Computed values

r2SCAN gives AlB2-type MnB2 (P6/mmm) a density of 5.38 g/cm³, an energy above competing phases of 3 meV/atom, a cohesive energy of 5.54 eV/atom and a states at Fermi level of 0.08 per eV per atom. Experiment gives it a density of 5.3 g/cm³.

r2SCAN predicts that Zr₄BSe₃ (R3m, no. 160) has a density of 6.75 g/cm³, an energy above competing phases of 36 meV/atom, a cohesive energy of 5.94 eV/atom and a states at Fermi level of 0.44 per eV per atom.

PBEsol gives LiHfS₂ (lithium hafnium sulfide) (R3m, no. 160) a density of 6.19 g/cm³ and a states at Fermi level of 0.39 per eV per atom.

r2SCAN gives Li3ScSb2 (P-3m1) a density of 4.33 g/cm³, an energy above competing phases of 11 meV/atom, a cohesive energy of 3.16 eV/atom and a states at Fermi level of 0.06 per eV per atom.